Calculated properties

Within r²SCAN, TaAs [No. 187] is found to have a magnetic moment of 0.00 Bohr magnetons per atom.
Within r²SCAN, SnIn$_{2}$O$_{5}$ [No. 63] is found to have a shear modulus μ of 54 GPa and a Young modulus of 147 GPa.
Within r²SCAN, alpha-NiS [No. 194] is found to have a magnetic moment of 0.00 Bohr magnetons per atom.
Within r2SCAN+rVV10, Cd2PI [I-42d] is found to have a cell volume per atom of 31.6 Å³/atom.